First-principles data

ferroelectric orthorhombic HfO₂, yttrium incorporated on the hafnium sublattice, charge 0, spin 1/2, about C1 symmetry, nucleus: Hf with 7 O at 2.03 to 2.25 Å, 2.25 Å from the atom with the most spin
functional: DD-PBE0 on HSE06 geometries
remark: a lower, rearranged state exists; the defect's images may have set the spin's place; the electron may be partly the host's own; the isotropic part lacks core polarization
isotropic ¹⁷⁷Hf hyperfine coupling a: -8.67 MHz
axial ¹⁷⁷Hf hyperfine coupling b (A∥ = a + 2b): 0.33 MHz

HfZrO4 in Pc, F on O's site next to La on Hf's site, polar orthorhombic phase, Hf and Zr in alternate (001) planes, charge -1, spin 1/2, on the O site with 1 Hf and 2 Zr at a mean 2.11 Å, about C1 symmetry, nucleus: Hf with 7 O at 2.05 to 2.25 Å, 3.21 Å from the atom with the most spin
functional: HSE
remark: hardly checked against measurements for such a metal; the isotropic part lacks core polarization
isotropic ¹⁷⁷Hf hyperfine coupling a: -7.26 MHz
axial ¹⁷⁷Hf hyperfine coupling b (A∥ = a + 2b): 3.74 MHz